{"formula": "gaseous SnCl3(OtBu)⁻", "case": "doublet, anion of: (tert-butoxo)trichlorotin", "xc": "ωB97X-D3(BJ)", "maximum Cl–Sn–O valence angle [°]": 103}